First-principles data

- Mg3CdTe4 in P-4m2, interstitial Te: r2SCAN+rVV10 with HSE06 band edges unpaired electrons (charge +2) 0.00, unpaired electrons (charge +1) 1, unpaired electrons (charge 0) 0.00
- Ga2SiSe in I-42d, Ga vacancy: r2SCAN with HSE06 band edges unpaired electrons (charge +1) 0.00, unpaired electrons (charge -1) 0.00, unpaired electrons (charge -2) 1, unpaired electrons (charge -3) 0.00
- triclinic ZrHf3O8 in #1, Fe replacing Hf, 1a site at (0.53, 0.5, 0.94): r2SCAN with HSE06 band edges unpaired electrons (charge +1) 3, unpaired electrons (charge 0) 4, unpaired electrons (charge -1) 5, unpaired electrons (charge -2) 4, unpaired electrons (charge -3) 3, unpaired electrons (charge -4) 2
- orthorhombic CdHgS2 in #31, Fe replacing Cd: r2SCAN+rVV10 with HSE06 band edges unpaired electrons (charge +1) 5, unpaired electrons (charge 0) 4